formula, case, theory, remark, ground-state q_Bader(C) [e], atoms-in-molecules (AIM) charge on C with the core vacancy present and its charge counted [e], Bader electrons gained by the adsorbate upon core-hole creation (overestimates the charge transfer)
"amorphous Si2N2O surface with NH2, OH and NH densities of 1.7, 3.4 and 3.4 nm⁻², respectively", "C atom (bonded to O and 2 C, and to N of the surface) of intact adsorbed acetone, adsorbed at an areal density of 0.85/nm²", r²SCAN on r²SCAN+rVV10 geometries, "one small patch, and a learned potential made the glass; the surface is metastable, as it has a lower form", 0.84, -0.28, 0.63